First-principles data

compound & space group & functional & mixing energy relative to CoIn$_{3}$ and NiIn$_{3}$ in the P42/mnm structure [meV/atom] \\
\hline
Co$_{3}$NiIn$_{12}$ & Amm2 & DFT-PBEsol & 0.846 \\